GGA-PBEsol predicts that cubic LiNbCu$_4$ (F$\bar{4}$3m) has a B$_0$ of 141 GPa.
MACE-MPA-0 (machine-learned potential) gives orthorhombic CdMnTe$_2$ (Pmm2) (remark: not the ground state) a B$_0$ of 38 GPa. In experiments on Cd0.5Mn0.5Te (alloy, zincblende, F-43m), the bulk modulus is 40 GPa (ultrasonic).
GGA-PBEsol gives cubic TaV$_3$C$_4$ (Pm$\bar{3}$m) a B$_0$ of 326 GPa.
GGA-PBEsol gives tetragonal MgIrCu$_2$ (P4/mmm) a B$_0$ of 164 GPa.
PET-OMat-S (machine-learned potential) predicts that ScPd2CuGa2 (P-3m1) has a B$_0$ of 112 GPa.
GGA-PBEsol gives trigonal RbSrSbCl$_6$ (P312) a B$_0$ of 12 GPa.
GGA-PBEsol predicts that monoclinic Mg$_2$Cd$_2$Hg$_2$TeS$_5$ (C2) has a B$_0$ of 55 GPa.
GGA-PBEsol gives rhombohedral ordered PtS$_{1.75}$Te$_{0.25}$ (R3m) a B$_0$ of 52 GPa.